DFT results

Q: What does r²SCAN give for Ga3Er2N5 (space group No. 31) (treated as non-magnetic)?
A: The formation energy per atom is -1.18 eV atom⁻¹.

Q: What does r²SCAN give for Ge2MoN4 (space group No. 160)?
A: The formation energy per atom is -0.34 eV atom⁻¹.

Q: What does r²SCAN give for Ba2GeSiP4 (space group No. 1)?
A: The formation energy per atom is -0.72 eV atom⁻¹.

Q: What does r2SCAN+rVV10 give for Ti2CO2 (space group No. 12)?
A: The formation energy per atom is -2.28 eV atom⁻¹.